DFT results

formula; symmetry; case; theory; remark; result
Fe2CoNiB4; Pmm2; 1 + 1 superlattice; DFT-PBEsol; doubtful: the average over energy may be far from the value at the Fermi level itself, and can even change the other way; "density of states within about 0.4 eV of the Fermi level 0.509 states/eV per atom; spin polarisation near the Fermi level -10.47 %"
NaCl-type cadmium selenide; -; -; DFT-PBEsol; doubtful; density of states within about 0.4 eV of the Fermi level 0.188 states/eV per atom
NbW; P4/mmm, #123; 3 + 3 superlattice; PW91; -; density of states within about 0.4 eV of the Fermi level 0.664 states/eV per atom
NbMoSe2S2; P3m1, #156; 4 + 4 superlattice; TPSS; doubtful; density of states within about 0.4 eV of the Fermi level 0.395 states/eV per atom